DFT results

Crystal, Case, Theory, Remark, ΔE of ligand uptake [eV]
"F-covered monoclinic ZrO2(-111), 18.0 F atoms/nm²", "reaction Zr(C2H5)3* + F* + C2H6(g) → Zr(C2H5)4* + HF(g) at a top Zr atom (originally bonded to already come out onto the surface, 6.4 Å from its site, and has 6 F), rebuilt surface, 1.33 nm² simulation cell", ωB97M-V//r2SCAN+rVV10, "not checked against measurements; includes a rearrangement of the surface; the surface has many rebuilt forms, and lower ones may exist; the surface is metastable, as it has a lower form", 2.87